Hf0.5Zr0.5O2:Y (12.5 cat%) in the monoclinic P21/c phase with compensating V_O on 3.12% of sites, clamped to the polar phase's (001) plane at -2% biaxial strain, in its own lowest orientation, one quasi-random Hf14Zr14Y4O62 cell
functional: HSE06 on r²SCAN+rVV10 geometries
remark: not checked against measurements
offset of the highest occupied level from that of the polar Pca2_1 film, aligned at the anions: -0.11 eV
E_CBM − E_CBM(polar Pca21 film), aligned at the anions: -0.28 eV

Hf0.5Zr0.5O2:Ba (3.12 cat%) in the monoclinic P21/c phase with compensating V_O on 1.56% of sites, clamped to the polar phase's (001) plane at +1% biaxial strain, in its own lowest orientation, one quasi-random Zr16Hf15BaO63 cell
functional: HSE06 on r²SCAN+rVV10 geometries
remark: not checked against measurements
offset of the highest occupied level from that of the polar Pca2_1 film, aligned at the anions: 0.00 eV
E_CBM − E_CBM(polar Pca21 film), aligned at the anions: 0.06 eV

P42/nmc tetragonal HfO2, La on 6.25% of cation sites, compensating O vacancies on 1.56% of O sites, clamped to the polar phase's (111) plane at -1% biaxial strain, in its own lowest orientation, one quasi-random Hf30La2O63 cell
functional: HSE06 on r²SCAN+rVV10 geometries
remark: not checked against measurements; the tetragonal cell is distorted, and is tetragonal only on average
offset of the highest occupied level from that of the polar Pca2_1 film, aligned at the anions: 0.02 eV
E_CBM − E_CBM(polar Pca21 film), aligned at the anions: 0.77 eV